With DFT-HSE06, we obtain for SnMnAg$_{2}$S$_{4}$ (Pmn2$_{1}$, orthorhombic) a theoretical energy gap of 1.71 eV. Experimentally, SnMnAg2S4 (monoclinic) has a band gap of 2.0 eV.
Calculations on Ca3BN3 (P4/mmm) with DFT-HSE06 yield a theoretical energy gap of 1.42 eV.
With DFT-r2SCAN, we obtain for Sn$_{6}$Fe$_{6}$Tb (Cmcm, orthorhombic) (remark: 4f levels left out) a theoretical energy gap of 0.00 eV.
Calculations on Ca4ZnO5 (R-3m) with DFT-r2SCAN yield a theoretical energy gap of 3.89 eV.
Calculations on TiCu$_{3}$CsSe$_{4}$ (P2, monoclinic) with DFT-HSE06 yield a theoretical energy gap of 1.89 eV.
With DFT-HSE06, we obtain for BaP$_{3}$ (C2/m, monoclinic) a theoretical energy gap of 1.20 eV.
Calculations on olivine iron thiosilicate with DFT-HSE06 yield a theoretical energy gap of 2.26 eV. In experiments on Fe2SiS4 (Pnma), the band gap is 1.54 eV (direct).
With r²SCANh, we obtain for Zn2Ge3O8 (P4332) a theoretical energy gap of 4.39 eV.
Calculations on NaKGeO$_{3}$ (Pna2$_{1}$, orthorhombic) with DFT-HSE06 yield a theoretical energy gap of 5.01 eV.
With DFT-HSE06, we obtain for NaKTe (Pnma, orthorhombic) a theoretical energy gap of 2.82 eV.
Calculations on Mn$_{12}$Ge$_{5}$ (I4/m, tetragonal) with DFT-r2SCAN yield a theoretical energy gap of 0.00 eV.
Calculations on dimagnesium titanate (P4$_{1}$22, tetragonal) with DFT-HSE06 yield a theoretical energy gap of 5.24 eV.